We ran optB88-vdW on K$_{2}$PbZnF$_{6}$ (Fm$\bar{3}$m, no. 225) and found that its calculated smallest direct gap is 4.712 eV. We ran GFN1-xTB (tight binding) on Sn$_{2}$Si$_{3}$Ge$_{5}$ (R3m, no. 160) and found that its bulk modulus is 68 GPa. We ran DFT-PBEsol on AuAg$_{2}$In (I$\bar{4}$m2, no. 119) and found that its resistivity at 300 K is 6.0 μΩ cm. We ran DFT-HSE06 on In$_{4}$P$_{3}$As (R$\bar{3}$m, no. 166) and found that its bulk modulus is 82 GPa.